Compound; Space group; Method; Cell length a [Å]; Cell length b [Å]; Lattice constant c [Å]; ρ [g/cc]; Mean nearest-neighbor separation [Å]; Cell angle beta (conventional cell) [°]
CoAu2AgSn4; P2/m; GGA-PBEsol; 5.425; 4.150; 7.335; 10.42; 2.652; 91.63